First-principles data

## Bi2 Ca3 Eu1 Sb4 (Cm)
PBEsol results
volume: 29.6 Å³/atom

## Pd2 Pt9 Ti1 (P4/mmm), substitutional cadmium impurity at the palladium site, 1 out of 4
r2SCAN+SOC results
density of states within about 0.4 eV of the Fermi level: 0.931 states/eV per atom

## ordered Ga₀.₄Al₀.₆As₀.₈Sb₀.₂ (Imm2)
PET-MAD-S 1.6 (machine-learned potential) results
formation energy: -0.47 eV/atom

## Pd5Bi2 (P-1), neutral Pd vacancy (site 3 of 4), 28-atom cell
r2SCAN results
density of states within about 0.4 eV of the Fermi level: 0.462 states/eV per atom